Computed values

| crystal | symmetry | system | theory | remark | result |
|---|---|---|---|---|---|
| Sc5GeS5 | - | slab cut parallel to the (100) plane, ca. 11 Å thick, in the ordered crystal's own setting, outermost Sc sites occupied by Y | r²SCAN-L | - | electronic DOS in a window of about ±0.2 eV centered on the Fermi energy 0.314 states/eV per atom |
| (100) orthorhombic Au2Ag surface | No. 62 | 11.6 Å slab | DFT (r2SCAN) | - | electronic DOS in a window of about ±0.2 eV centered on the Fermi energy 0.292 states/eV per atom |
| (10-10) trigonal Ti3Pd4In2 surface | No. 164 | 11.5 Å slab | hybrid DFT (HSE06) | - | electronic DOS in a window of about ±0.2 eV centered on the Fermi energy 0.456 states/eV per atom; near-E_F spin polarization 5.64 %; highest spin magnetic moment among all atomic sites 1.146 μ_B |
| (10-10) hexagonal Mg3Y3PdCu2 surface | No. 189 | 6.4 Å slab | vdW-DF2 | - | electronic DOS in a window of about ±0.2 eV centered on the Fermi energy 0.836 states/eV per atom |
| (10-10) hexagonal Ca2Pd6Ge3 surface | No. 189 | 18.9 Å slab | SOGGA | - | electronic DOS in a window of about ±0.2 eV centered on the Fermi energy 0.467 states/eV per atom |
| TaW4 | I4/m | (100) surface, 10.7 Å film | DFT (r2SCAN) | - | electronic DOS in a window of about ±0.2 eV centered on the Fermi energy 0.711 states/eV per atom |
| hexagonal SrZnGa | No. 194 | - | DFT (PBEsol) | doubtful: it relaxed to a cell whose proportions differ from the given one's by over 8% | electronic DOS in a window of about ±0.2 eV centered on the Fermi energy 0.703 states/eV per atom; G_Hill 19.83 GPa; Hill-averaged Young's modulus 50.43 GPa; c11 95.17 GPa; c12 24.85 GPa; c13 35.95 GPa |
| tetragonal AgCuSn | No. 139 | - | hybrid DFT (HSE06) | - | electronic DOS in a window of about ±0.2 eV centered on the Fermi energy 0.253 states/eV per atom |